Computed values

## gallium mononitride (GaN), Ge_Ga-V_Ga associate, charge +1, spin 3/2, about C1 symmetry, nucleus: Ga with 4 N at 1.93 to 1.94 Å, 1.94 Å from the atom with the most spin
PBEsol on HSE06 geometries results
remark: the ground state is unsure
quadrupole coupling eQVzz/h of ⁶⁹Ga: 7.78 MHz
net spin on the atom (in its Voronoi cell): 0.001 electrons